Simulation summary

cubic Mn1 O4 Pd3 in No. 218 was studied in r²SCAN+U, where its mass density equals 7.81 g cm⁻³, its decomposition energy (negative if stable) equals 71 meV/atom and its DOS(EF) equals 0.18 per eV per atom.
monoclinic Ge1 Li1 Na1 O3 in No. 5 was studied in DFT (r2SCAN), where its mass density equals 3.35 g cm⁻³, its decomposition energy (negative if stable) equals 40 meV/atom and its cohesive energy equals 4.51 eV/atom.
orthorhombic As2 Ba1 Pd1 in No. 63 was studied in DFT (r2SCAN), where its mass density equals 5.75 g cm⁻³, its decomposition energy (negative if stable) equals 10 meV/atom and its cohesive energy equals 3.88 eV/atom.
monoclinic Ge1 Pt1 Te1 in No. 14 was studied in r²SCAN+rVV10, where its mass density equals 10.24 g cm⁻³, its cohesive energy equals 4.72 eV/atom and its DOS(EF) equals 0.055 per eV per atom.
orthorhombic F4 W1 in No. 69 was studied in r²SCAN+U, where its mass density equals 6.66 g cm⁻³ and its decomposition energy (negative if stable) equals 34 meV/atom.
rhombohedral C3 Lu2 N6 in No. 155 was studied in DFT (PBE), where its mass density equals 4.56 g cm⁻³ and its cohesive energy equals 6.51 eV/atom.
trigonal Al1 Gd1 I1 in No. 164 was studied in r²SCAN+rVV10, where its mass density equals 5.66 g cm⁻³, its cohesive energy equals 4.18 eV/atom and its DOS(EF) equals 0.27 per eV per atom.
Within r²SCAN+rVV10, monoclinic As2Se3 in No. 14 is found to have a mass density of 4.91 g cm⁻³, a decomposition energy (negative if stable) of -37 meV/atom and a cohesive energy of 2.98 eV/atom. Measurements on As2Se3 (P21/c) find a density of 4.85 g/cm³ (monoclinic, single crystal, 293 K). Measurements on As2Se3 (phase not stated) find a cohesive energy of 2.93 eV per atom (heats of formation).
Ba2CuScO4 in P4/mmm was studied in DFT (r2SCAN), where its mass density equals 5.47 g cm⁻³, its decomposition energy (negative if stable) equals -43 meV/atom and its cohesive energy equals 5.72 eV/atom.
Fe2(NH3)2S3 in R32 was studied in DFT (r2SCAN), where its mass density equals 2.08 g cm⁻³, its decomposition energy (negative if stable) equals 13 meV/atom and its cohesive energy equals 3.63 eV/atom.
tetragonal As2 Be5 Se2 in No. 115 was studied in DFT (r2SCAN), where its mass density equals 4.11 g cm⁻³, its decomposition energy (negative if stable) equals 8 meV/atom and its cohesive energy equals 3.82 eV/atom.
orthorhombic Ga1 H4 Na1 in No. 63 was studied in DFT (r2SCAN), where its mass density equals 2.39 g cm⁻³, its decomposition energy (negative if stable) equals 92 meV/atom and its cohesive energy equals 2.28 eV/atom.
monoclinic Si1 Sr2 in No. 14 was studied in DFT (r2SCAN), where its mass density equals 3.05 g cm⁻³ and its cohesive energy equals 3.16 eV/atom.
rhombohedral La2 Li8 Mg9 in No. 166 was studied in DFT (r2SCAN), where its mass density equals 2.03 g cm⁻³, its decomposition energy (negative if stable) equals 45 meV/atom, its cohesive energy equals 1.92 eV/atom and its DOS(EF) equals 0.52 per eV per atom.
orthorhombic Br1 Cl1 Pb1 in No. 74 was studied in r²SCAN+rVV10, where its mass density equals 5.85 g cm⁻³ and its cohesive energy equals 3.18 eV/atom.
RbInBr2 in Pnma was studied in r²SCAN+rVV10, where its mass density equals 4.27 g cm⁻³, its decomposition energy (negative if stable) equals 32 meV/atom and its cohesive energy equals 2.95 eV/atom.
Within r²SCAN+rVV10, orthorhombic Ag2 Ba1 Sn1 Te4 in No. 23 is found to have a mass density of 6.09 g cm⁻³, a decomposition energy (negative if stable) of 32 meV/atom, a cohesive energy of 3.39 eV/atom and a DOS(EF) of 0.03 per eV per atom.
Within r²SCAN+rVV10, monoclinic Cl6 K2 Tc1 in No. 14 is found to have a mass density of 2.81 g cm⁻³, a decomposition energy (negative if stable) of -118 meV/atom and a cohesive energy of 3.53 eV/atom.
Nowotny–Juza LiZnAs was studied in DFT (r2SCAN), where its mass density equals 4.75 g cm⁻³ and its decomposition energy (negative if stable) equals -122 meV/atom. In experiments on it, the density is 4.58 g/cm³ (zincblende).
Within r²SCAN+U, monoclinic B2 Co1 F2 O3 in No. 8 is found to have a mass density of 3.54 g cm⁻³ and a decomposition energy (negative if stable) of 9 meV/atom.
Within DFT (r2SCAN), SrCrO2 in P4/mmm is found to have a mass density of 5.27 g cm⁻³ and a cohesive energy of 5.27 eV/atom.
monoclinic Cs2 K1 O4 Rb1 in No. 5 was studied in DFT (r2SCAN), where its mass density equals 4.01 g cm⁻³, its decomposition energy (negative if stable) equals 24 meV/atom and its cohesive energy equals 2.92 eV/atom.
Within DFT (r2SCAN), cubic Ge1 Sc2 Zn1 in No. 225 is found to have a mass density of 5.18 g cm⁻³, a decomposition energy (negative if stable) of 181 meV/atom, a cohesive energy of 3.90 eV/atom and a DOS(EF) of 0.53 per eV per atom.
Within DFT (r2SCAN), monoclinic La1 Lu1 O8 Ta2 in No. 5 is found to have a mass density of 8.66 g cm⁻³, a decomposition energy (negative if stable) of 27 meV/atom and a cohesive energy of 7.37 eV/atom.